Formula; Symmetry; Theory; Result
thallium(III) chloride; C2/m; HSE06+D3; average bond length from Tl to its 6 closest atoms 2.598 Å
Cs₃TlGa₂O₆; C2/m; HSE06; "average bond length from Tl to its 6 closest atoms 2.311 Å; average bond length from Ga to its 6 closest atoms 2.110 Å"